Calculated properties

Within r²SCAN with HSE06's shift, non-crystalline Ge19Te47S34 (remark: a learned potential made the glass; this method failed a lab check: Tauc gap, between like materials) is found to have a computed Tauc gap of 0.928 eV.
non-crystalline Si0.46Mg0.25Al0.23B0.06O0.977N0.419 was studied in r²SCAN with HSE06's shift (remark: a learned potential made the glass), where its computed Tauc gap equals 5.19 eV and its refractive index at 633 nm equals 1.710.